PbHgTe2 (No. 115); AK13 (remark: doubtful); mean electronic relative permittivity: 8.767; long-wavelength refractive index (mean over directions): 2.961
WPbO4 (No. 141); HSE06 hybrid DFT; density: 7.173 g/cm³; mean distance to the nearest neighbour: 1.911 Å; lattice constant a: 7.778 Å; lattice constant c: 6.964 Å; mean distance from the Pb site to its 8 nearest neighbours: 2.670 Å; vs experiment: WPbO4 (I41/a): density = 8.46 g/cm³ (given as specific gravity)
Sb5GaP5As (No. 25), on the lattice of In5GaP5As; DFT (PBEsol); density of states within about 0.4 eV of the Fermi level: 0.496 states/eV per atom
Co3Au7 (C2/m); DFT (PBEsol); density: 16.87 g/cm³; mean distance to the nearest neighbour: 2.655 Å; lattice constant a: 14.40 Å; lattice constant b: 3.785 Å; lattice constant c: 5.734 Å; β of the conventional cell: 101.5 °
Ni5Mn4 (No. 139), -1.5% biaxial strain in the (001) plane; r2SCAN meta-GGA (remark: not the ground state; doubtful); volume: 12 Å³/atom
W3TaSe8 (No. 25); GFN1-xTB (tight binding); density of states within about 0.4 eV of the Fermi level: 0.352 states/eV per atom
Mg2Ge2S3Se (C2/m); r2SCAN meta-GGA; computed band gap: 0.9 eV
MnAl2Mg2S6 (No. 12); r2SCAN meta-GGA; mean electron effective mass: 0.59 m_e